compound & system & theory & remark & result \\
\hline
In_6 on Si(111):CH$_{3}$, one CH$_{3}$ per outermost Si atom & most favorable adsorption geometry found, cluster unreacted with the surface & rev-vdW-DF2 & the same calculation in r2SCAN+rVV10 missed its lab check & E$_{b}$ = [n E$_{adatom}$/slab − E$_{cluster}$/slab − (n − 1) E$_{slab}$]/n 1.35 eV; detachment energy of one atom to an isolated adatom 2.08 eV; cluster binding energy per atom with respect to atoms in vacuum (> 0 if bound) 1.60 eV; binding energy relative to separate adsorbed clusters of 4 and 2 atoms (positive if bound) 2.47 eV; binding energy relative to separate adsorbed clusters of 3 and 3 atoms (positive if bound) 2.96 eV \\
4-atom Pt cluster on θ-TaN(0001) with a full layer of NH in the sites of the next N & most favorable adsorption geometry found, cluster unreacted with the surface & RPBE & the same calculation in r2SCAN+rVV10 missed its lab check; another search's cluster is lower in this method; a larger cell may hold a lower, longer shape; rests on an intact structure that is metastable against reacting with the surface; an idealized termination & E$_{b}$ = [n E$_{adatom}$/slab − E$_{cluster}$/slab − (n − 1) E$_{slab}$]/n 1.47 eV; detachment energy of one atom to an isolated adatom 1.39 eV; formation energy per metal atom (reference: bulk metal) 2.19 eV; cluster binding energy per atom with respect to atoms in vacuum (> 0 if bound) 2.64 eV; binding energy relative to separate adsorbed clusters of 2 and 2 atoms (positive if bound) 1.68 eV \\
Nb_2 cluster on monolayer MoTe$_{2}$ & most favorable adsorption geometry found, cluster unreacted with the surface & DFT (PBEsol) & the same calculation in r2SCAN+rVV10 missed its lab check; rests on an intact structure that is metastable against reacting with the surface; a cluster changed between flat and heaped in this method; the heaped form may be barely stable, or a saddle; the flat form isn't level & E$_{b}$ = [n E$_{adatom}$/slab − E$_{cluster}$/slab − (n − 1) E$_{slab}$]/n 1.15 eV; detachment energy of one atom to an isolated adatom 2.29 eV; formation energy per metal atom (reference: bulk metal) 3.91 eV \\
a 2-atom Cu cluster on α-cristobalite SiO2(101) with 4.9 single silanols per nm² & lowest form found, unreacted with the surface & rev-vdW-DF2 & the same calculation in r2SCAN+rVV10 missed its lab check; the intact adatom is only metastable & E$_{b}$ = [n E$_{adatom}$/slab − E$_{cluster}$/slab − (n − 1) E$_{slab}$]/n 1.16 eV; detachment energy of one atom to an isolated adatom 2.33 eV \\